{"formula": "SrAg4Ge2", "sg": "P2/m, no. 10", "case": "V_Ge^{0}, 28-atom cell, from the pure elements", "xc": "HSE06", "remark": "doubtful: it includes the strain energy of another functional's geometry", "E_f [eV]": 0.84}
{"formula": "ZrTiPt2Si2", "sg": "R3m", "case": "neutral Pt vacancy (next to 4 Si, 3 Ti and 1 Zr), 24-atom cell, from the pure elements", "xc": "PBEsol", "E_f [eV]": 3.54}
{"formula": "TiVCSi", "sg": "Pmm2, no. 25", "case": "C_i^{0}, 32-atom cell, from the pure elements", "xc": "MACE-MPA-0 (machine-learned potential)", "E_f [eV]": 0.61}
{"formula": "HfZr3NbN5", "sg": "I4mm, no. 107", "case": "C_i^{0}, 50-atom cell, from the pure elements", "xc": "r2SCAN", "remark": "doubtful", "E_f [eV]": 5.61}
{"formula": "Ca5P3H", "sg": "P63/mcm, no. 193", "case": "V_H^{0}, 36-atom cell, from the pure elements", "xc": "PET-OMat-S (machine-learned potential)", "E_f [eV]": 1.09}
{"formula": "Hf6RuAl2", "sg": "P-62m, no. 189", "case": "Ru_Al^{0}, 27-atom cell, from the pure elements", "xc": "r2SCAN", "E_f [eV]": 0.73}
{"formula": "LaPtBi", "sg": "P63mc, no. 186", "case": "V_La^{0}, 54-atom cell, from the pure elements", "xc": "r2SCAN", "E_f [eV]": 3.54}
{"formula": "KGeF3", "sg": "P21/m, no. 11", "case": "V_F^{0} (4-fold site), 30-atom cell, from the pure elements", "xc": "r2SCAN", "remark": "doubtful: it includes the strain energy of another functional's geometry", "E_f [eV]": 5.23}